DFT results

crystal  symmetry  case  theory  energy of cleavage [J/m^2]
HfTaS2Se2  P2/m, no. 10  two-dimensional (2D) nanosheet, number of layers: 1  PBE+D3(BJ)  0.51
gamma-InSe  R3m, no. 160  two-dimensional (2D) nanosheet, 2 monolayers  PBE+D3(BJ)  0.31